First-principles data

CrZrTaC3 [Imm2], (010) facet, 8.9 Å slab by DFT (r2SCAN) -> surface energy per unit area 1.58 J/m²
Mo5Ir4Ni [P4/mmm], (110) surface, 7.7 Å film by DFT (r2SCAN) -> surface energy per unit area 3.22 J/m²
Nb2W5 [R-3m], (0001) facet, 19.3 Å slab by SevenNet-0 (machine-learned potential) -> surface energy per unit area 4.31 J/m²
Ca3Zn2Ge4 [C2/m], (110) facet, 11.7 Å slab by DFT (PBEsol) -> surface energy per unit area 0.83 J/m²
MgY2Se3 [I4/mmm], (001) facet, 8.6 Å slab by PET-OMat-S (machine-learned potential) -> surface energy per unit area 0.62 J/m²
Li3UO4 [I4/mmm], (100) facet, 11.1 Å slab by MACE-MPA-0 (machine-learned potential) -> surface energy per unit area 0.46 J/m²
Pd2AuAg2In2 [C2/m], (100) surface, 9.1 Å film by WC (remark: doubtful: it includes the strain energy of another functional's geometry) -> surface energy per unit area 1.09 J/m²
In2Ga3AsSb4 [R3m], (11-20) surface, 6.6 Å film by r2SCAN+D3(BJ) (remark: doubtful: it includes the strain energy of another functional's geometry) -> surface energy per unit area 0.65 J/m²
Sr3CoC3N3 [P63/m], (0001) facet, 5.3 Å slab by PET-OMat-S (machine-learned potential) -> surface energy per unit area 0.45 J/m²
ThTlTe2Br [P21/m], (010) facet, 6.7 Å slab by DFT (PBEsol) -> surface energy per unit area 0.38 J/m²
Sr2PtIn6 [P-3m1], (10-10) facet, 17.1 Å slab by PET-OMat-S (machine-learned potential) -> surface energy per unit area 0.44 J/m²
RuGeSi [P4/nmm], (001) facet, 21.5 Å slab by DFT (r2SCAN) -> surface energy per unit area 1.15 J/m²
In2GeTe [I-42d], (110) surface, 6.8 Å film by DFT (LDA) (remark: doubtful: it includes the strain energy of another functional's geometry) -> surface energy per unit area 0.56 J/m²
YbHg2 [P6/mmm], (11-20) facet, 9.7 Å slab by DFT (r2SCAN) -> surface energy per unit area 0.89 J/m²
Au8ZnAl2 [P-1], (001) facet, 13.2 Å slab by r2SCAN+SOC (remark: doubtful: it includes the strain energy of another functional's geometry) -> surface energy per unit area 0.98 J/m²
α-FeSi2, (001) facet, 10.2 Å slab by DFT (PBEsol) -> surface energy per unit area 2.30 J/m²
Ca2PF [Pmmn], (010) surface, 8.5 Å film by WC (remark: doubtful: it includes the strain energy of another functional's geometry) -> surface energy per unit area 0.74 J/m²
CaGaI3 [C2/m], (110) facet, 6.5 Å slab by PET-OMAD-S (machine-learned potential) -> surface energy per unit area 0.16 J/m²
ZrPt6Zn5 [Cmmm], (010) facet, 6.0 Å slab by hybrid DFT (HSE06) (remark: doubtful: it includes the strain energy of another functional's geometry) -> surface energy per unit area 1.65 J/m²
Ti5Mo3 [P4/mmm], (110) surface, 11.2 Å film by DFT (PBEsol) -> surface energy per unit area 2.25 J/m²
PdNiIn2 [Fm-3m], (110) facet, 4.5 Å slab by hybrid DFT (HSE06) (remark: doubtful: it includes the strain energy of another functional's geometry) -> surface energy per unit area 0.98 J/m²
Ca3CuIn3Si2 [P-62m], (10-10) facet, 12.5 Å slab by DFT (LDA) (remark: doubtful: it includes the strain energy of another functional's geometry) -> surface energy per unit area 1.01 J/m²
Au3Cu [R-3m], (11-20) surface, 4.3 Å film by DFT (PBEsol) -> surface energy per unit area 1.35 J/m²
Hf2ZrNbN4 [R-3m], (11-20) facet, 6.3 Å slab by MS-B86bl (remark: doubtful: it includes the strain energy of another functional's geometry) -> surface energy per unit area 2.55 J/m²